Calculated properties

Formula  Space group  System  Method  Remark  Result  experiment
TiNiSi  P4/nmm, No. 129  -  DFT-r2SCAN  -  ρph(300 K) in the ab plane 32.12 micro-ohm cm; ρph(300 K) along c 38.58 micro-ohm cm; electron-phonon coupling parameter 0.168; electron mean free path at 300 K 8.840 nm  -
Sc2PbTiO6  R3  +2.4% biaxial strain in the (0001) plane  DFT-PBEsol  without LO-TO splitting  top zone-centre optical mode 645 cm^-1  -
TiV2Mo9  Immm  -  DFT-r2SCAN  -  ΔHf -0.11 eV per atom  -
Ba₄MgTe₅  R-3m, No. 166  -  DD-r²SCANH  -  calculated bandgap 2.63 eV  -
Zr₆CSb  R-3, No. 148  -  TM  -  V/N 20.6 Å³ per atom  -
ordered Mg₀.₇₅Zn₀.₂₅O  Pmm2, No. 25  -1.5% biaxial strain in the (001) plane  DFT-r2SCAN  -  ΔE vs. the undeformed cell 3.299 meV per atom; avg. in-plane stress (+ = tension) -3.028 GPa  -
ordered Ga₀.₂Al₀.₈N  Imm2, No. 44  +1% uniaxial strain along [100], other dimensions held  WC  -  calculated Eg (direct) 3.138 eV  -
V4GaGe  P4/mmm  -2% biaxial strain in the (001) plane  DFT-HSE06  -  lowest zone-center optical phonon frequency (negative if imaginary) 142.1 cm^-1  -
ErRh2PtB  P4/mmm  -  PBEsol+SOC  -  calculated bandgap 0.00 eV  -
HfZrPtSe₆  P3m1, No. 156  -0.5% biaxial strain in the (0001) plane  DFT (LDA)  -  V/N 22.1 Å³ per atom  -
ZrCo5  F-43m  -  PBEsol+SOC  -  electronic density of states near the Fermi level (within about 0.4 eV) 1.418 states/eV per atom; highest spin moment of any atom 1.686 Bohr magnetons; magnitude of the largest atomic orbital magnetic moment 0.101 Bohr magnetons  -
TiMo₂  P4/nmm, No. 129  -  PET-MAD-S 1.6 (machine-learned potential)  -  ΔHf -0.09 eV per atom  -
AuGa2AlSb4  C2/m  -  DFT-PBEsol  -  bulk modulus 62 GPa  -
AlP  P4₂/mnm, No. 136  +3% uniaxial strain along [001]  HSEsol  -  calculated Eg (direct) 2.022 eV  unstrained AlP (F-43m): smallest direct gap = 3.6 eV (298 K, at zone centre)
RuIrO4  Cmmm  -  PET-OMat-S (machine-learned potential)  -  V/N 10.8 Å³ per atom  -
SrLa₂S₂F₄  I4/mmm, No. 139  -1% biaxial strain in the (001) plane  HISS+SOC  -  calculated Eg (direct) 2.991 eV; ΔE vs. the undeformed cell 1.862 meV per atom; avg. in-plane stress (+ = tension) -1.680 GPa  -
MgAgCu  P4/nmm  -  SCAN+rVV10  doubtful: it includes the strain energy of another functional's geometry  ΔHf -0.12 eV per atom  -
TaMo₃N₄  P-3m1, No. 164  -  N12  -  electronic density of states near the Fermi level (within about 0.2 eV) 0.373 states/eV per atom  -
GeSi₂  I-4m2, No. 119  -1.2% uniaxial strain along [001]  DFT-HSE06  -  calculated Eg (direct) 1.002 eV  -
La3Zn2Ga  P4/mmm  +0.75% biaxial strain in the (100) plane  DFT-PBEsol  without LO-TO splitting  top zone-centre optical mode 123 cm^-1  -
HgP₂  Pna2₁, No. 33  -  DFT-r2SCAN  -  ΔHf 0.00 eV per atom  -
RbNaLi₂Te₂  P4mm, No. 99  -  DFT-PBEsol  -  C33 20.15 GPa; C44 6.96 GPa; Hill-averaged Poisson ratio 0.275; longitudinal wave velocity of the polycrystalline aggregate 2.930 km/s; speed of sound (shear waves, polycrystal) 1.633 km/s; elastic-constant Debye temperature TD 175.6 K  -
ordered Mg₀.₇₅Zn₀.₂₅S  R-3m, No. 166  -  PET-MAD-S 1.6 (machine-learned potential)  -  lowest zone-center optical phonon frequency (negative if imaginary) 82.58 cm^-1  -
Cd2Zn3S3Se2  Imm2  +1% biaxial strain in the (010) plane  DFT-r2SCAN  without LO-TO splitting  top zone-centre optical mode 305 cm^-1  -
RbAgCaH₄  I4mm, No. 107  -  rev-vdW-DF2  -  V/N 18.5 Å³ per atom  -
MgBe2ZnSe2S2  P2  -  r²SCAN+D3(BJ)-ATM  -  ⟨ε∞⟩ 5.131; directionally averaged long-wavelength refractive index 2.265  -
ZrNiAgAl  P-6m2  -  SevenNet-0 (machine-learned potential)  -  G_Hill 29.91 GPa; polycrystalline Young's modulus (Hill) 83.79 GPa; C11 178.7 GPa; C12 136.8 GPa; C13 108.9 GPa; C33 199.2 GPa  -
HgZnCdSe₃  Cc, No. 9  +2% uniaxial strain along [010], other dimensions held  PET-OMat-S (machine-learned potential)  without LO-TO splitting  top zone-centre optical mode 186 cm^-1  -
WAg₂Cu  P4/mmm, No. 123  -  DFT-HSE06  doubtful  electronic density of states near the Fermi level (within about 0.2 eV) 0.396 states/eV per atom; Fermi velocity averaged over the Fermi surface 5.559 10⁵ m/s  -
Sr2CdB2O6  C2/m  -  SCAN+rVV10  -  ΔHf -2.80 eV per atom  -
AlBN₂  P-4m2, No. 115  +1.5% biaxial strain in the (110) plane, other dimensions held  PET-MAD-S 1.6 (machine-learned potential)  -  lowest zone-center optical phonon frequency (negative if imaginary) 434.0 cm^-1  -
Hf2MoCu  P4/mmm  -  PBEsol+DMFT  -  maximum PM-phase persistent d-shell moment 0.126 Bohr magnetons; maximum equal-time d-shell moment 1.706 Bohr magnetons; quasiparticle mass enhancement factor m*/mb 1.042  -